First-principles data

We ran r²SCAN on Ta4Nb4MnFe (Cmmm, No. 65) (+0.8% [010] uniaxial strain) and found that its lowest optical-branch frequency at the BZ center (negative for an imaginary mode) is 77.92 cm⁻¹.

When MgCd2Hg2S5 (R3m, No. 160) is calculated with GGA-PBEsol, the lowest optical-branch frequency at the BZ center (negative for an imaginary mode) is 20.34 cm⁻¹.

When CdSn2As2 (R-3m, No. 166) is calculated with DFT-LDA, the lowest optical-branch frequency at the BZ center (negative for an imaginary mode) is 63.77 cm⁻¹.

We ran MACE-MPA-0 (machine-learned potential) on RbNa4CuO2Se (P4/mmm) and found that its lowest optical-branch frequency at the BZ center (negative for an imaginary mode) is 55.00 cm⁻¹.